Calculated properties

## Bi2MgTiO6 in #146
HSE06 results
static dielectric constant: 37.3

## β-Mg2P2O7 in C2/m
r2SCAN results
static dielectric constant: 8.3
measured: Mg2P2O7 (α, P21/c): static permittivity = 6.1 (ceramic, microwave frequency)

## HgPdPt3S5 in #5
r2SCAN+rVV10 results
static dielectric constant: 15.0

## WO3 in P31m
r2SCAN results
static dielectric constant: 25.7
measured: WO3 (P21/c): static permittivity = 300

## Na2PdCl4 in #83
r2SCAN results
static dielectric constant: 10.3

## AlSiCN in #156
r2SCAN+rVV10 results
static dielectric constant: 9.4

## LiBeN in #129
r2SCAN results
static dielectric constant: 20.6

## TaOCl2 in #12
r2SCAN+D4 results
static dielectric constant: 25.0